First-principles data

gallium(III) nitride, missing gallium atom paired with an oxygen-on-nitrogen substitution, charge 0, spin 1, about Cs symmetry, nucleus: Ga with 4 N at 1.92 to 1.95 Å, 1.92 Å from the atom with the most spin, mean of 2 alike, the lower in isotropic coupling's size of 2 such by PBEsol on HSE06 geometries (remark: the ground state is unsure; the isotropic part lacks core polarization) => Fermi contact term for ⁶⁹Ga -40.4 MHz, axial hyperfine coupling constant b of ⁶⁹Ga (with A∥ = a + 2b) 0.14 MHz
clean Si(111)-2×2 with adatoms, reaction SiH3CH3(g) → SiH3* + CH3* (dissociative adsorption; SiH3 goes to the Si rest atom and CH3 to the Si adatom) at an adatom and the nearest rest atom (bare Si and bare Si), calculated in a cell of 1.54 square nanometers by r2SCAN+rVV10 (remark: this method missed its lab check on barriers) => E_act (adsorbed reactants → TS) 1.17 eV, transition state energy ETS referenced to the non-interacting reactants 0.83 eV, reverse activation barrier Ea,r 2.86 eV, overall energy barrier (largest rise from any state to a subsequent one) 1.17 eV
IGZO (P2/m), zinc-on-gallium antisite defect paired with a gallium-on-zinc antisite defect, Ga and Zn ordered in rows, charge +1, spin 1/2, about C1 symmetry, nucleus: Ga with 4 O at 1.86 to 1.90 Å, part of the defect, 4.17 Å from the atom with the most spin by r2SCAN on HSE06 geometries => ⁶⁹Ga nuclear quadrupole coupling eQV_zz/h 11.1 MHz, spin density integrated over the atom's Voronoi cell 0.000 electrons
clean tungsten (110) surface, bis(tert-butylimido)bis(dimethylamido)molybdenum adsorbed on a full inhibitor layer of butanal (bound by butanal → C4H7O* + ½ H2; 4.0 per nm²), less one molecule per cell,, cell footprint 1.48 nm² by transition-state theory on rev-vdW-DF2//r2SCAN+rVV10 (remark: not checked against measurements; with estimated vibrations) => molecular desorption activation energy from the local Arrhenius slope at 250 °C 0.77 eV, common logarithm of k_des in s⁻¹ for the molecularly adsorbed species leaving intact at 150 °C 10.6, common logarithm of k_des in s⁻¹ for the molecularly adsorbed species leaving intact at 250 °C 12.3
isolated neutral Ga–Sb atom pair, lowest-energy electronic solution found, vs. two non-interacting atoms by scalar-relativistic ωB97M-V (remark: not checked against measurements) => two-body interaction energy at 2.2 Å separation -0.848 eV, two-body interaction energy at 2.4 Å separation -1.415 eV
gaseous Cr(OH)2, name: dihydroxochromium by ωB97X-D3(BJ) => zero-point vibrational energy (ZPVE) 0.689 eV, smallest harmonic wavenumber 104 1/cm, max. harmonic vib. freq. 3934 1/cm
CH3NHCCH* on Al/Co-terminated CoAl(110) by optB88-vdW//rev-vdW-DF2 (remark: the same calculation in rev-vdW-DF2 missed its lab check) => ΔE_ads (negative for stable adsorption) -3.18 eV, E_form (ref. CH4(g), NH3(g), H2(g)) 2.72 eV
isolated neutral Ar–Au atom pair, lowest-energy electronic solution found, vs. two non-interacting atoms by scalar-relativistic ωB97M-V (remark: not checked against measurements) => two-body interaction energy at 1.3 Å separation 42.58 eV, two-body interaction energy at 1.4 Å separation 28.18 eV, two-body interaction energy at 1.5 Å separation 18.62 eV, two-body interaction energy at 1.6 Å separation 12.28 eV, two-body interaction energy at 1.8 Å separation 5.367 eV, two-body interaction energy at 2 Å separation 2.410 eV
anatase TiO2 with 1 Sc for Ti and 1 F for O in 8 formula units, lowest arrangement found, stress-free, space group Cmm2 by r2SCAN+rVV10 (remark: not checked against measurements) => effective coordination number of Sc 5.8, maximum displacement of scandium atoms from their ideal sites 0.04 angstrom, maximum displacement of oxygen atoms from their ideal sites 0.21 angstrom, maximum displacement of fluorine atoms from their ideal sites 0.34 angstrom
single Cl-for-O substitution in an amorphous oxide with cation composition In:Ga:Zn = 5:1:3, fourfold O site in the pristine host with Ga at 1.88 Å and In at 2.16, 2.18 and 2.23 Å, EF = EC, ½Cl2 and ½O2 as references by r2SCAN meta-GGA (remark: a learned potential made the glass; not checked against measurements; one site in one model; in a larger cell the conduction band may take its electrons) => defect formation energy E^f[X^q] for q = -1 4.71 eV
Hf0.25Zr0.75O2 (Pca2₁), fully relaxed, single Zr24Hf8O64 SQS by DFT (PBEsol) (remark: not checked against measurements) => Hill-averaged bulk modulus 212 GPa, shear modulus (Voigt–Reuss–Hill average) 106 GPa
WCl5 adsorbed on clean cubic TaN(100) (distorted), molecularly adsorbed at 0.65 per nm² by r2SCAN+rVV10 (remark: the program warned about an electronic state; the thin slab distorts; the surface is metastable, as it has a lower form) => net Bader charge of the adsorbate -1.52 e, Φ(with adsorbate) − Φ(without adsorbate) 1.39 eV, unsigned net spin moment of the adsorbate by Hirshfeld population analysis 0.05 Bohr magnetons
In-doped wurtzite AlN with In on 33.3% of cation sites, (0001) film, +1% biaxial strain, one Al32In16N48 SQS by r2SCAN meta-GGA (remark: not checked against measurements) => static relative permittivity εr normal to c at constant strain 9.35, static dielectric constant along c at fixed strain 10.71
a-SiO2 with a surface OH coverage of 4.1 per nm², (1,3-cyclohexadiene)(p-cymene)ruthenium adsorbed on a full inhibitor layer of bis(dimethylamino)dimethylsilane (bound by SiMe2(NMe2)2 + H* → SiC4H12N* + C2H7N; 2.1 per nm²), less one molecule per cell,, cell footprint 1.45 nm² by transition-state theory on optB88-vdW//r2SCAN+rVV10 (remark: not checked against measurements; one patch of a glass that a learned potential made; the reference layer relaxed to a lower form; the slab has a lower form; with estimated vibrations) => molecular desorption activation energy from the local Arrhenius slope at 250 °C 1.18 eV, common logarithm of k_des in s⁻¹ for the molecularly adsorbed species leaving intact at 150 °C 4.8, common logarithm of k_des in s⁻¹ for the molecularly adsorbed species leaving intact at 250 °C 7.5, common logarithm of k_des in s⁻¹ for the molecularly adsorbed species leaving intact at 350 °C 9.3
interstitial H atom near the interface of a SiO2 layer on Si(110), 5.2 Å deep in the amorphous SiO2 measured from interface #2, number of bonds: 1 to O for charge +1 e, 1 to Si for charge -1 e by HSE06 hybrid DFT (remark: one site in one model; this method missed its lab check) => A_iso(1H) of the atom with the highest spin population, q = 0 1448.0 MHz
reaction N2H4* → NH2NH* + H* on Ru(0001) precovered with 0.6 cymene per nm², 1.59 nm² cell, cymene: p-cymene by rev-vdW-DF2 (remark: this method missed its lab check on clean surfaces' barriers; any barrier to entering the layer is left out) => transition-state level on the energy profile, with the gas-phase reactant as zero -0.62 eV
isolated neutral Li–Be atom pair, lowest-energy electronic solution found, vs. two non-interacting atoms by scalar-relativistic CCSD(T) (remark: not checked against measurements) => two-body interaction energy at 2 Å separation 0.257 eV, two-body interaction energy at 2.2 Å separation -0.098 eV
S/RuAl(110) with 8.0 S atoms nm⁻² adsorbed on the originally clean surface, simulation cell with a 1.00 nm² cross-section parallel to the surface by r2SCAN+rVV10 (remark: from a provisional projection; r2SCAN+rVV10's magnetism here may be an artefact) => average Ru-Al back-bond ICOHP before surface modification (bonds that stay intact, surface Ru that receives 2 added S) -1.94 eV, mean ICOHP of remaining ruthenium–aluminum back bonds after the modification at surface Ru attached to 2 added S -1.59 eV
gaseous SiCpF⁻, doublet, rearranged, anion of: (cyclopentadienyl)fluorosilicon by ωB97X-D3(BJ) (remark: the ion is at best metastable) => Si partial atomic charge (Hirshfeld) -0.18 e, F partial atomic charge (Hirshfeld) -0.29 e, Hirshfeld spin density on Si 0.79, Hirshfeld spin density on F 0.06
gaseous TaF4(NCO), name: tetrafluoro(isocyanato)tantalum by ωB97X-D3(BJ) => largest fluorine–tantalum–nitrogen bond angle 117 degrees
the reaction Ir(CH2CHCH2)* + O* → Ir(CH2CCH2)* + OH* on Ir(111) by harmonic transition-state theory on optB88-vdW//rev-vdW-DF2 (remark: the same calculation in rev-vdW-DF2 missed its lab check on barriers) => log10(kf/s⁻¹) at 200 °C, per site at unit coverages -5.2, log10(kf/s⁻¹) at 300 °C, per site at unit coverages -2.2, log10(kf/s⁻¹) at 400 °C, per site at unit coverages 0.0, log10 kb (s⁻¹ per site, unit coverages) at 300 °C 4.1
hydroxylated monoclinic HfO2(-111) slab carrying 2.3 bridging and 2.3 terminal OH groups per square nanometer, band of the antisymmetric C-O stretch of O bonded to C and Hf (one mode per cell) at the reacting site after the step OH* + CF3COOH → O2CCF3* + H2O, cell covering 1.3 square nanometres by DFT (PBEsol) (remark: such values missed their lab check in r2SCAN+rVV10; the product may have lower forms) => ω_harm 1633 1/cm
reaction ZrCl2* + H* → ZrCl* + HCl* on Si-terminated ZrSi2(021) (axes c < a < b) by harmonic transition-state theory on rev-vdW-DF2 (remark: this method missed its lab check on barriers) => log10(kf/s⁻¹) at 200 °C, per site at unit coverages -8.4, log10(kf/s⁻¹) at 300 °C, per site at unit coverages -4.5, log10(kf/s⁻¹) at 400 °C, per site at unit coverages -1.8, log10 kb (s⁻¹ per site, unit coverages) at 300 °C 12.7
hydroxylated m-ZrO2(-111) slab carrying 4.5 bridging OH per nm², reaction O-H* + HfCp(NMe2)3 → O-Hf(C5H5)(NMe2)2* + HNMe2 (HfCp(NMe2)3 = (cyclopentadienyl)tris(dimethylamido)hafnium), A = 1.33 nm², P = 10 Pa by transition-state theory on r2SCAN+rVV10 (remark: this method missed its lab check on sticking probabilities; a lower, reacted state exists; includes a rearrangement of the surface) => log10 of net reaction events per site per second at 150 °C, disregarding competing reactions 4.1, log10 of net reaction events per site per second at 250 °C, disregarding competing reactions 4.1, log10 of net reaction events per site per second at 350 °C, disregarding competing reactions 3.6, log10 of net reaction events per site per second at 450 °C, disregarding competing reactions 2.5